Computed values

Within optB88-vdW//r2SCAN+rVV10, the reaction Hf(MeCp)2Me(OMe) → Hf(MeCp)2(OMe)* + Me* (opening one of the surface's Si-O bonds; Hf(MeCp)2Me(OMe) = methoxo(methyl)bis(methylcyclopentadienyl)hafnium) on amorphous SiO2 with 4.1 Si-CH3 per nm² (1.45 nm² cell) (remark: r2SCAN+rVV10 missed its lab check on barriers; a lower path may exist; may include the release of crowding strain; one patch of a glass that a learned potential made; the slab may have a lower form) is found to have an activation barrier (from the adsorbed state) of 2.06 eV and a transition-state energy (relative to the separated reactants) of 1.09 eV.
Within rev-vdW-DF2//r2SCAN+rVV10, the reaction H* + H* → H2(g) (recombinative desorption) at two top atoms that surface each other across a trough (Si-H and Si-H) on H-covered Si(110) (1.25 nm² cell) (remark: r2SCAN+rVV10 missed its lab check on barriers) is found to have an activation barrier of 2.30 eV and a reverse barrier (from the adsorbed products) of 0.10 eV.